{"compound": "monoclinic CuS2Cl", "space_group": "P21/c, No. 14", "method": "r²SCAN+rVV10", "average partial charge on copper by Bader partitioning [e]": 0.68, "average partial charge on sulfur by Bader partitioning [e]": -0.03, "average partial charge on chlorine by Bader partitioning [e]": -0.62}
{"compound": "monoclinic BiAsSe3", "space_group": "P21/m, No. 11", "method": "r²SCAN+rVV10", "average partial charge on bismuth by Bader partitioning [e]": 1.13, "average partial charge on arsenic by Bader partitioning [e]": 0.62, "average partial charge on selenium by Bader partitioning [e]": -0.58}
{"compound": "orthorhombic TiCrB2", "space_group": "Amm2, No. 38", "method": "r²SCAN", "average partial charge on titanium by Bader partitioning [e]": 1.45, "average partial charge on chromium by Bader partitioning [e]": 0.60, "average partial charge on boron by Bader partitioning [e]": -1.02}
{"compound": "SrCaAg2Bi2", "space_group": "P-3m1", "method": "r²SCAN+rVV10", "average partial charge on strontium by Bader partitioning [e]": 1.42, "average partial charge on calcium by Bader partitioning [e]": 1.42, "average partial charge on silver by Bader partitioning [e]": -0.41, "average partial charge on bismuth by Bader partitioning [e]": -1.01}